Compound, System, Method, Remark, Fermi-referenced Hf 4f binding energy of the solid minus the vacuum-referenced value for HfF₄ gas [eV]
amorphous HfO2 between TiN(001) electrodes, Hf atom (bonded to 5 O at 2.01 to 2.43 Å and 2 N at 2.12 to 2.50 Å; bonded to the added N; 2.6 Å into the amorphous HfO2 from the electrode's outer plane) at interstitial N (2.2 Å into the amorphous HfO2 from the electrode's outer plane) in a stack, PBEsol ΔSCF on r2SCAN geometries, "atoms' shifts narrowly missed their lab check; one small model of the interface; the stack has a lower, rebuilt form; includes a wider rearrangement of the stack; the oxide's binding energies are probably too high", -8.81